Calculated properties

Formula	Case	Functional	Remark	net areal density of Rh atoms added per cycle at 300 °C [atoms/nm²]
[RhCl(PF3)2]2 + NH3 thermal ALD of Rh on an Rh(100) substrate	doses: 10 Pa for 2 s then 100 Pa for 10 s, with 5 s purges	a mean-field microkinetic model on optB88-vdW//rev-vdW-DF2 (worse than guessing on published processes)	this model missed its lab check; depends on steps whose barriers are unknown; saturation is unsure, as dense layers rebuild the surface; self-limited growth; not yet steady	1.3